Calculated properties

Task: estimate the HSE06 on r2SCAN geometries result for a Ga atom (bonded to 4 O; 3.85 Å from the defect) at an O vacancy (charge +2; the missing O was bonded to 3 In and 1 Zn; nearest metals Zn at 2.1 Å, In at 2.2 Å, In at 2.8 Å, In at 2.9 Å and Ga at 3.1 Å) in a-InGaZnO (In:Ga:Zn = 2:1:1) (remark: such values missed their lab check; a learned potential made the glass; includes a lasting rearrangement of the glass).
Answer: quadrupole coupling C_Q of ⁷¹Ga 14.3 MHz

Q: What does HSE06 on r2SCAN geometries give for a Ga atom (bonded to 4 O; 2.70 Å from the defect) at an O vacancy (charge +2; the missing O was bonded to 2 Ga and 1 Zn; nearest metals Zn at 2.7 Å, Ga at 2.7 Å, Ga at 3.1 Å, Zn at 3.7 Å and Ga at 3.8 Å) in amorphous Ga-Zn oxide (Ga:Zn = 1:1) (remark: such values missed their lab check; a learned potential made the glass; the sign means little, as η is near 1)?
A: The quadrupole coupling C_Q of ⁷¹Ga is 22.2 MHz.

Task: estimate the HSE06 on r2SCAN geometries result for a Ga atom (bonded to 4 O; 3.57 Å from the defect) at interstitial H (charge +1; as a hydroxyl; nearest metals Zn at 2.6 Å, In at 2.6 Å, In at 2.7 Å, Ga at 3.3 Å and Ga at 3.6 Å) in underdense amorphous InGaZnO4 of density 4.75 g/cm³ (remark: such values missed their lab check; a learned potential made the glass; includes a lasting rearrangement of the glass; the sign means little, as η is near 1).
Answer: quadrupole coupling C_Q of ⁷¹Ga 4.4 MHz

Task: estimate the r2SCAN meta-GGA result for a Ga atom (bonded to 5 O; to 6 O without the defect; 2.08 Å from the defect) at an O vacancy (charge +2; the missing O was bonded to 4 Ga; nearest metals Ga at 1.9 Å, Ga at 2.1 Å, Ga at 2.4 Å, Ga at 2.6 Å and Ga at 3.1 Å) in amorphous Ga2O3 (remark: such values missed their lab check; a learned potential made the glass).
Answer: quadrupole coupling C_Q of ⁷¹Ga -17.2 MHz and field-gradient asymmetry η 0.30

Q: What does LAK on r2SCAN geometries give for a Ga atom (with a share of the trapped electrons; neighbours O at 1.87, 1.87 and 1.97 Å; nearest metal Zn at 2.55 Å; 1.53 Å from the defect) at an O vacancy (charge 0; the missing O was bonded to 1 In, 1 Ga and 1 Zn; nearest metals Ga at 1.5 Å, Zn at 1.6 Å, In at 2.2 Å, Zn at 3.3 Å and Zn at 3.4 Å) in a-InGaZnO (In:Ga:Zn = 2:1:2) (remark: such values missed their lab check; a learned potential made the glass)?
A: The quadrupole coupling C_Q of ⁷¹Ga is 15.0 MHz and the field-gradient asymmetry η is 0.35.

Q: What does LAK on r2SCAN geometries give for a Ga atom (bonded to 5 O at 1.82 to 2.26 Å) in amorphous In-Ga-Zn oxide (In:Ga:Zn = 1:3:2) (defect-free, quenched sample 3) (remark: such values missed their lab check; a learned potential made the glass)?
A: The quadrupole coupling C_Q of ⁷¹Ga is 29.3 MHz.

Task: estimate the r2SCAN meta-GGA result for a Ga atom (bonded to 6 O; 3.68 Å from the defect) at interstitial H (charge -1; as a hydroxyl; nearest metals In at 2.4 Å, In at 2.5 Å, Ga at 2.8 Å, In at 2.9 Å and In at 3.0 Å) in amorphous indium gallium oxide with an atomic In:Ga ratio of 1:1 (remark: such values missed their lab check; a learned potential made the glass; it may ionize in a larger cell; metals trap two of the electrons, and in HSE06 such forms are almost never as stable as charge +1; includes a lasting rearrangement of the glass).
Answer: quadrupole coupling C_Q of ⁷¹Ga 12.6 MHz and field-gradient asymmetry η 0.73

Task: estimate the HSE06 on r2SCAN geometries result for a Ga atom (bonded to 4 O; 3.37 Å from the defect) at interstitial H (charge -1; as a hydroxyl; nearest metals Ga at 2.3 Å, Zn at 2.4 Å, Zn at 2.5 Å, Zn at 2.6 Å and Zn at 2.6 Å) in a-InGaZnO (In:Ga:Zn = 1:3:6) (remark: such values missed their lab check; a learned potential made the glass; metals trap two of the electrons, and in HSE06 such forms are almost never as stable as charge +1; includes a lasting rearrangement of the glass).
Answer: quadrupole coupling C_Q of ⁷¹Ga -13.1 MHz

Q: What does r2SCAN meta-GGA give for a Ga atom (bonded to 4 O; 2.73 Å from the defect) at interstitial H (charge -1; as H on metal; nearest metals In at 1.9 Å, In at 2.0 Å, Zn at 2.5 Å, Ga at 2.7 Å and Zn at 3.1 Å) in a-InGaZnO (In:Ga:Zn = 2:2:1) (remark: such values missed their lab check; a learned potential made the glass; usually not the lowest form at this charge; includes a lasting rearrangement of the glass)?
A: The quadrupole coupling C_Q of ⁷¹Ga is 15.8 MHz and the field-gradient asymmetry η is 0.80.

Q: What does r2SCAN meta-GGA give for a Ga atom (with a share of the trapped electrons; neighbours O at 1.83, 1.92 and 1.92 Å; nearest metal Zn at 2.57 Å; 4.31 Å from the defect) at interstitial H (charge -1; as a hydroxyl; nearest metals Zn at 2.4 Å, Zn at 2.5 Å, In at 2.7 Å, Zn at 2.8 Å and Zn at 3.3 Å) in amorphous In-Ga-Zn oxide (In:Ga:Zn = 1:1:2) (remark: such values missed their lab check; a learned potential made the glass; metals trap two of the electrons, and in HSE06 such forms are almost never as stable as charge +1; includes a lasting rearrangement of the glass)?
A: The quadrupole coupling C_Q of ⁷¹Ga is 23.3 MHz and the field-gradient asymmetry η is 0.62.

Task: estimate the r2SCAN with semicore states result for a Ga atom (bonded to 5 O at 1.92 to 2.17 Å) in amorphous gallium zinc oxide with an atomic Ga:Zn ratio of 1:2 (defect-free, melt-quenched sample 2) (remark: such values missed their lab check; a learned potential made the glass).
Answer: quadrupole coupling C_Q of ⁷¹Ga -10.9 MHz

Q: What does LAK on r2SCAN geometries give for a Ga atom (bonded to 5 O; 3.76 Å from the defect) at interstitial H (charge -1; as H on metal; nearest metals In at 1.9 Å, In at 1.9 Å, Zn at 3.5 Å, Zn at 3.5 Å and In at 3.6 Å) in amorphous In-Ga-Zn oxide (In:Ga:Zn = 4:2:3) (remark: such values missed their lab check; a learned potential made the glass; usually not the lowest form at this charge; includes a lasting rearrangement of the glass)?
A: The quadrupole coupling C_Q of ⁷¹Ga is 14.0 MHz.

Task: estimate the r2SCAN meta-GGA result for a Ga atom (bonded to 5 O at 1.87 to 2.08 Å) in amorphous In-Ga-Zn oxide (In:Ga:Zn = 3:2:1) (defect-free, quenched sample 1) (remark: such values missed their lab check; a learned potential made the glass; the sign means little, as η is near 1).
Answer: quadrupole coupling C_Q of ⁷¹Ga -3.2 MHz and field-gradient asymmetry η 0.98

Q: What does HSE06 on r2SCAN geometries give for a Ga atom (bonded to 5 O at 1.86 to 2.08 Å) in amorphous Ga-Zn oxide (Ga:Zn = 5:1) (defect-free, quenched sample 2) (remark: such values missed their lab check; a learned potential made the glass)?
A: The quadrupole coupling C_Q of ⁷¹Ga is -17.8 MHz.

Task: estimate the LAK on r2SCAN geometries result for a Ga atom (bonded to 4 O; 3.58 Å from the defect) at interstitial H (charge -1; as H on metal; nearest metals In at 1.8 Å, In at 2.0 Å, Zn at 3.0 Å, Zn at 3.0 Å and Zn at 3.2 Å) in a-InGaZnO (In:Ga:Zn = 1:1:4) (remark: such values missed their lab check; a learned potential made the glass; usually not the lowest form at this charge; includes a lasting rearrangement of the glass).
Answer: quadrupole coupling C_Q of ⁷¹Ga -11.2 MHz

Task: estimate the LAK on r2SCAN geometries result for a Ga atom (bonded to 4 O; 2.54 Å from the defect) at an O vacancy (charge +2; the missing O was bonded to 2 In and 1 Ga; nearest metals In at 2.2 Å, Ga at 2.5 Å, Zn at 3.2 Å, Zn at 3.3 Å and In at 3.3 Å) in a-InGaZnO (In:Ga:Zn = 5:1:6) (remark: such values missed their lab check; a learned potential made the glass; includes a lasting rearrangement of the glass).
Answer: quadrupole coupling C_Q of ⁷¹Ga 25.3 MHz

Q: What does r2SCAN meta-GGA give for a Ga atom (neighbours O at 1.82, 1.83, 1.86 and 1.94 Å; nearest metal In at 2.91 Å; 2.67 Å from the defect) at interstitial H (charge +1; as a hydroxyl; nearest metals Zn at 2.4 Å, In at 2.6 Å, Ga at 2.7 Å, In at 3.1 Å and In at 3.1 Å) in amorphous In-Ga-Zn oxide (In:Ga:Zn = 3:1:1) (remark: such values missed their lab check; a learned potential made the glass)?
A: The quadrupole coupling C_Q of ⁷¹Ga is -21.0 MHz and the field-gradient asymmetry η is 0.81.

Task: estimate the HSE06 on r2SCAN geometries result for a Ga atom (bonded to 6 O; 3.90 Å from the defect) at an O vacancy holding two H (charge 0; as two H on metals; the missing O was bonded to 3 In and 1 Zn; nearest metals In at 2.1 Å, In at 2.1 Å, In at 2.1 Å, In at 3.3 Å and In at 3.8 Å) in amorphous In-Ga-Zn oxide (In:Ga:Zn = 4:1:1) (remark: such values missed their lab check; a learned potential made the glass; includes a lasting rearrangement of the glass).
Answer: quadrupole coupling C_Q of ⁷¹Ga -23.3 MHz

Q: What does LAK on r2SCAN geometries give for a Ga atom (bonded to 4 O at 1.82 to 1.86 Å) (the lower in coupling of 2 such) in amorphous gallium zinc oxide with an atomic Ga:Zn ratio of 2:1 (defect-free, melt-quenched sample 1) (remark: such values missed their lab check; a learned potential made the glass)?
A: The quadrupole coupling C_Q of ⁷¹Ga is -6.1 MHz.

Q: What does LAK on r2SCAN geometries give for a Ga atom (bonded to 4 O; 3.11 Å from the defect) at an O vacancy holding one H (charge +1; as H on metal; the missing O was bonded to 3 Ga; nearest metals Ga at 1.9 Å, Ga at 2.1 Å, Ga at 2.3 Å, In at 3.0 Å and Ga at 3.4 Å) in amorphous In-Ga oxide (In:Ga = 1:5) (remark: such values missed their lab check; a learned potential made the glass)?
A: The quadrupole coupling C_Q of ⁷¹Ga is 12.3 MHz.

Task: estimate the r2SCAN meta-GGA result for a Ga atom (bonded to 4 O at 1.79 to 1.86 Å) in a-InGaZnO (In:Ga:Zn = 1:4:1) (defect-free, melt-quenched sample 2) (remark: such values missed their lab check; a learned potential made the glass; the sign means little, as η is near 1).
Answer: quadrupole coupling C_Q of ⁷¹Ga -17.7 MHz and field-gradient asymmetry η 0.97

Q: What does r2SCAN meta-GGA give for a Ga atom (bonded to 4 O; 3.52 Å from the defect) at an O vacancy (charge 0; the missing O was bonded to 2 Ga and 1 Zn; nearest metals Ga at 1.5 Å, Ga at 1.6 Å, Zn at 2.1 Å, Zn at 3.4 Å and Ga at 3.5 Å) in a-InGaZnO (In:Ga:Zn = 1:2:1) (remark: such values missed their lab check; a learned potential made the glass)?
A: The quadrupole coupling C_Q of ⁷¹Ga is 20.3 MHz and the field-gradient asymmetry η is 0.71.